DFT results

Calculations on interfacial Ti at coincident Mo(001)/TiN(001) (Γ = 1/0.79 atoms/nm², 8:9 interface supercell, twisted by 45°, TiN lattice strained -0.7% and -0.7%) with DFT (r2SCAN) (remark: not checked against measurements; an idealized interface, with no sites tried inside the TiN) yield an E_seg,FS (solute, bulk Mo substitutional site to Mo fracture surface, negative if bound) of -0.31 eV.
Calculations on S solute atom in the [001]-tilt Σ5 (210) symmetric grain boundary of bcc Mo (areal solute density 1/0.89 nm⁻²) with DFT (r2SCAN) (remark: not checked against measurements) yield a segregation energy to the free surface, referenced to a substitutional solute in bulk Mo, most favourable site on either fracture surface (negative favours segregation) of -5.01 eV.
With DFT (r2SCAN), we obtain for the Ti-decorated Mo(110)–bcc Ta(110) coincidence interface (one solute per 0.63 nm² of interface, lattice-matched at 9:8 surface cells with a 19.5° twist, mismatch strain of 1.1% and 1.1% taken up by Ta) (remark: not checked against measurements; an idealized interface, with no sites tried inside the Ta; an atom of the conductor has entered the other material) an impurity segregation energy at the cleaved Ta surface with respect to a substitutional site in the Mo bulk (negative values favour segregation) of 1.28 eV.
With DFT (r2SCAN), we obtain for Al solute at the CSL-matched Mo(110)‖Ru(0001) interface (one solute per 1.05 nm² of interface, lattice-matched at 15:16 surface cells with a 24.7° twist, mismatch strain of 3% and 0.9% taken up by Ru) (remark: not checked against measurements; an idealized interface, with no sites tried inside the Ru) an impurity segregation energy at the cleaved Ru surface with respect to a substitutional site in the Mo bulk (negative values favour segregation) of -0.10 eV.
With DFT (r2SCAN), we obtain for Al at the Mo(110)/TaN(0001) coincidence interface with Ta-terminated WC-type TaN (Γ = 1/1.05 atoms/nm², 15:14 interface supercell, twisted by 0.4°, TaN lattice strained 1.4% and -0.7%) (remark: not checked against measurements; an idealized interface, with no sites tried inside the TaN; the host has moments that may be an artifact) an E_seg,FS (solute, bulk Mo substitutional site to Mo fracture surface, negative if bound) of -0.80 eV.
With DFT (r2SCAN), we obtain for Si at the Mo/SiO2 coincidence phase boundary, (110) plane of Mo against the O-terminated (0001) plane of α-quartz SiO2 (Γ = 1/1.19 atoms/nm², 17:6 interface supercell, twisted by 4.7°, SiO2 lattice strained -0.9% and -4.3%) (remark: not checked against measurements; an idealized interface, with no sites tried inside the SiO2; the partner has distorted; the conductor would break within itself first; the fracture surfaces are metastable; the bare oxygen-rich face may have a lower form) an E_seg,FS (solute, bulk Mo substitutional site to Mo fracture surface, negative if bound) of -1.40 eV.
Calculations on Re at the coincidence interface of Mo(110) with Si-terminated 3C-SiC(111) (one solute atom per 0.84 nm², matched at 6:5 surface cells, rotated by 19.5°, SiC strained by 2.3% and 0.2%) with DFT (r2SCAN) (remark: not checked against measurements; an idealized interface, with no sites tried inside the SiC; includes a transfer of charge that parted faces wouldn't have) yield a solute segregation energy to the free SiC fracture surface relative to a substitutional site in bulk Mo (negative if bound) of 1.83 eV.